[r²SCAN+rVV10] P41212 TeO2(100) on P2/c ScTaO4(010): ideal work of separation = 0.56 J/m2, shortest nearest-neighbor distance across the interface = 2.13 angstrom, interface dipole potential step ΔV = -0.43 eV
[HSE06 hybrid DFT] P-4m2 Si3Ge(112) [diamond structure (110)] on I-42d CuGaSe2(110) (remark: not checked against measurements): valence band discontinuity ΔE_v (positive if higher in the film) = 0.47 eV, conduction band discontinuity ΔE_c (positive if higher in the film) = -0.06 eV